First-principles data

Calculations on the gas-phase protolysis W(OH)Cl5 + H2O → W(OH)2Cl4 + HCl with r²SCAN-D4//ωB97X-D3(BJ) (remark: the same calculation in ωB97M-V missed its lab check on activation energies) yield an activation enthalpy ΔH‡ at 298 K for the singlet pathway from isolated reactants of 54.2 kJ mol⁻¹.
With r²SCAN-D4//ωB97X-D3(BJ), we obtain for the vapor-phase ligand metathesis of Mo(C$_2$H$_5$)Cl$_3$ with Zn(C$_2$H$_5$)$_2$ giving Mo(C$_2$H$_5$)$_2$Cl$_2$ and Zn(C$_2$H$_5$)Cl (remark: not checked against measurements) an enthalpy of activation at 298 K (triplet pathway, from separated reactants) of 0.4 kJ mol⁻¹.